Computed values

## a-SiBCN (8 at.% H, Si28B24N54C8H10 supercell), one CH4 molecule, most stable site in a single supercell, center 2.61 Å from the nearest unperturbed host atom, shortest guest–host distance d(H–H) = 2.04 Å
PBE0-D3(BJ) on r²SCAN+rVV10 geometries results
remark: not checked against measurements; the glass is a bond-switching model; bonds of the glass change; for the intact gas, which may also react with the glass; counted from a lower form of the glass
solution energy (relative to the free gas, negative if bound): -0.16 eV

## TiC (space group Fm-3m), Ru incorporated on the Ti sublattice, chemical potentials bounded by the elemental phases or spontaneous vacancy formation, competing compounds not considered
PBEsol on r²SCAN geometries results
remark: not checked against measurements
solution energy of Ru under Ti-rich conditions, relative to bulk Ru: 1.95 eV
solution energy of Ru under C-rich conditions, relative to bulk Ru: 1.28 eV

## an extra Cd atom in hydrogenated amorphous silicon carbonitride (SiCN:H) with 39% H, charge +2, Fermi level at mid-gap, mean over cells' lowest sites
r²SCAN+rVV10 on r²SCAN geometries results
remark: not checked against measurements; the glass is a bond-switching model; the glass settled further in some cells
solution energy relative to bulk Cd: 3.39 eV
solution energy relative to a free Cd atom: 2.05 eV

## TiAl3 (space group I4/mmm), Pt incorporated on the Al sublattice, lowest-energy inequivalent site
RPBE on r²SCAN geometries results
remark: not checked against measurements
dissolution energy of Pt with elemental bulk Pt and Al as reference states: -0.84 eV

## TaSi2 (space group P6222), Zn incorporated on the Ta sublattice
r²SCAN results
remark: not checked against measurements
dissolution energy of Zn with elemental bulk Zn and Ta as reference states: 3.88 eV

## Ti2AlC (space group P63/mmc), Cu incorporated on the Al sublattice
r²SCAN results
remark: not checked against measurements
dissolution energy of Cu with elemental bulk Cu and Al as reference states: 1.52 eV

## amorphous sp²-bonded BN, one Kr atom, at one cell's lowest site, centred 2.87 Å from the nearest atom of the undisturbed glass, closest contact Kr to N 3.05 Å
rev-vdW-DF2 on r²SCAN+rVV10 geometries results
remark: not checked against measurements; the glass is a bond-switching model
solution energy (relative to the free gas, negative if bound): 0.07 eV

## non-crystalline Ta2O5, one N2 molecule, energetically preferred site in one glass model, centered 3.24 Å from the nearest atom of the unperturbed network, closest approach N–O at 2.96 Å
PBE0-D3(BJ) on r²SCAN+rVV10 geometries results
remark: not checked against measurements; a learned potential made the glass
solution energy (relative to the free gas, negative if bound): -0.35 eV

## an extra Cu atom in amorphous Al2SiO5, charge 0, mean over cells' lowest sites
r²SCAN+rVV10 on r²SCAN geometries results
remark: not checked against measurements; a learned potential made the glass
solution energy relative to bulk Cu: 2.67 eV
solution energy relative to a free Cu atom: -1.46 eV

## non-crystalline AlN, one He atom, energetically preferred site in one glass model, centered 2.28 Å from the nearest atom of the unperturbed network, closest approach He–Al at 2.32 Å
PBE0-D3(BJ) on r²SCAN+rVV10 geometries results
remark: not checked against measurements; a learned potential made the glass
solution energy (relative to the free gas, negative if bound): 0.55 eV

## Ga-atom interstitial in amorphous SiCN:H film material with hydrogen concentration of 21 at.%, +3 charge state, Fermi level at the middle of the gap, averaged over supercells using the most stable site in each
r²SCAN results
remark: not checked against measurements; the glass is a bond-switching model; the guest binds to a flaw of the glass in some cells; the glass settled further in some cells
solution energy relative to bulk Ga: 2.73 eV
solution energy relative to a free Ga atom: -0.11 eV

## HfN (space group Fm-3m), Si incorporated on the N sublattice
optB86b-vdW on r²SCAN geometries results
remark: not checked against measurements
defect formation energy of dissolved Si, chemical potentials set by bulk Si and N2: 5.94 eV

## NiAl (space group Pm-3m), Mg incorporated on the Al sublattice, chemical potentials bounded by the elemental phases or spontaneous vacancy formation, competing compounds not considered
RPBE on r²SCAN geometries results
remark: not checked against measurements
solution energy of Mg under Ni-rich conditions, relative to bulk Mg: -0.36 eV
solution energy of Mg under Al-rich conditions, relative to bulk Mg: 0.68 eV

## TiN (space group Fm-3m), Mn incorporated on the Ti sublattice
RPBE on r²SCAN geometries results
remark: not checked against measurements
dissolution energy of Mn with elemental bulk Mn and Ti as reference states: 3.07 eV

## amorphous Zr2Al2O7, one H2O molecule, at one cell's lowest site, centred 1.93 Å from the nearest atom of the undisturbed glass, closest contact H to O 1.76 Å
rev-vdW-DF2 on r²SCAN+rVV10 geometries results
remark: not checked against measurements; a learned potential made the glass; for the intact gas, which may also react with the glass
solution energy (relative to the free gas, negative if bound): 0.21 eV

## TaC (space group Fm-3m), interstitial Li
RPBE on r²SCAN geometries results
remark: not checked against measurements
solution energy of Li relative to bulk Li: 4.48 eV

## amorphous hydrogenated silicon carbonitride (a-SiCN:H) containing 39 at.% hydrogen (Si36N22C28H54 model), one triplet O2 molecule, energetically preferred site in one glass model, centered 2.69 Å from the nearest atom of the unperturbed network, closest approach O–H at 2.53 Å
r²SCAN+rVV10 results
remark: not checked against measurements; the glass is a bond-switching model; the search can miss sites where the gas takes an electron or reacts
solution energy (relative to the free gas, negative if bound): -0.28 eV
ZPE correction to E_sol: 0.02 eV

## an extra Cu atom in amorphous Ru50Ti50, relaxed from the largest voids, mean over sites
RPBE on r²SCAN geometries results
remark: not checked against measurements; a learned potential made the glass; the glass settled further at some sites
solution energy relative to bulk Cu: 0.33 eV

## an extra Mo atom in amorphous HfAl2O5, charge +3, Fermi level at mid-gap, mean over cells' lowest sites
DD-PBE0 on r²SCAN geometries results
remark: not checked against measurements; a learned potential made the glass; the glass settled further in some cells
solution energy relative to a free Mo atom: -4.20 eV

## additional tin atom in the amorphous Ta75Si25 matrix, initially placed in the largest voids and relaxed, averaged over sites
PBEsol on r²SCAN geometries results
remark: not checked against measurements; a learned potential made the glass
solution energy relative to bulk Sn: 1.92 eV

## extra Mo atom in H-free amorphous silicon oxycarbide with 9% C, charge 0 e, most stable site in each amorphous cell, cell-averaged
r²SCAN+rVV10 on r²SCAN geometries results
remark: not checked against measurements; the glass is a bond-switching model
solution energy relative to bulk Mo: 3.51 eV
solution energy relative to a free Mo atom: -2.48 eV

## OSG network (SiCOH) of composition Si27C18O45H54 with 1.5 silicon atoms per CH3 group, one Ne atom, energetically preferred site in one glass model, centered 2.25 Å from the nearest atom of the unperturbed network, closest approach Ne–H at 2.54 Å
PBE0-D3(BJ) on r²SCAN+rVV10 geometries results
remark: not checked against measurements; the glass is a bond-switching model
solution energy (relative to the free gas, negative if bound): -0.06 eV

## an extra Co atom in amorphous Si2N2O, charge 0, mean over cells' lowest sites
DD-PBE0 on r²SCAN geometries results
remark: not checked against measurements; a learned potential made the glass; the guest binds to a flaw of the glass in some cells; the glass settled further in some cells; this method may prefer other sites
solution energy relative to a free Co atom: -1.88 eV

## amorphous hydrogenated silicon carbonitride (a-SiCN:H) containing 21 at.% hydrogen (Si46N32C26H28 model), one HCl molecule, most stable site in a single supercell, center 2.33 Å from the nearest unperturbed host atom, shortest guest–host distance d(H–H) = 1.31 Å
PBE0-D3(BJ) on r²SCAN+rVV10 geometries results
remark: not checked against measurements; the glass is a bond-switching model; for the intact gas, which may also react with the glass
solution energy (relative to the free gas, negative if bound): -0.31 eV

## hydrogenated amorphous silicon-carbon alloy (a-SiC:H) with 42 at.% H (model composition Si40C44H60), one Ar atom, energetically preferred site in one glass model, centered 2.14 Å from the nearest atom of the unperturbed network, closest approach Ar–H at 2.22 Å
PBE0-D3(BJ) on r²SCAN+rVV10 geometries results
remark: not checked against measurements; the glass is a bond-switching model
solution energy (relative to the free gas, negative if bound): 0.36 eV

## additional gold atom in the amorphous Ta50N32O18 matrix, initially placed in the largest voids and relaxed, averaged over sites
PBEsol on r²SCAN geometries results
remark: not checked against measurements; a learned potential made the glass
solution energy relative to bulk Au: 0.74 eV

## Al3Sc (space group Pm-3m), Ni on Sc's site, rich limits set by the pure elements or spontaneous vacancies, ignoring other compounds
optB86b-vdW on r²SCAN geometries results
remark: not checked against measurements
solution energy of Ni under Al-rich conditions, relative to bulk Ni: -0.02 eV
solution energy of Ni under Sc-rich conditions, relative to bulk Ni: 1.89 eV

## single Zn interstitial in silicon-rich amorphous SiN:H with 13% H content, charge 0 e, most stable site in each amorphous cell, cell-averaged
HSE06 on r²SCAN geometries results
remark: not checked against measurements; the glass is a bond-switching model
solution energy relative to a free Zn atom: -0.11 eV

## an extra In atom in amorphous SiO2 of ordinary density, built by bond switching, charge +3, Fermi level at mid-gap, mean over cells' lowest sites
r²SCAN results
remark: not checked against measurements; the glass is a bond-switching model
solution energy relative to bulk In: 7.18 eV
solution energy relative to a free In atom: 4.78 eV

## Mo2N (space group I41/amd), Co incorporated on the N sublattice
optB86b-vdW on r²SCAN geometries results
remark: not checked against measurements; the host's order may not be its lowest; the perfect host can distort, which makes this less sure
defect formation energy of dissolved Co, chemical potentials set by bulk Co and N2: 4.05 eV

## amorphous SiOCN with 11% H (modelled as Si40O40N18C10H14), one CO2 molecule, at one cell's lowest site, centred 2.89 Å from the nearest atom of the undisturbed glass, closest contact O to H 2.57 Å
PBE0-D3(BJ) on r²SCAN+rVV10 geometries results
remark: not checked against measurements; the glass is a bond-switching model; for the intact gas, which may also react with the glass
solution energy (relative to the free gas, negative if bound): -0.49 eV

## TiAlN2 (space group I41/amd), interstitial Ni, alloy with ordered site occupancies
RPBE on r²SCAN geometries results
remark: not checked against measurements
solution energy of Ni relative to bulk Ni: 5.79 eV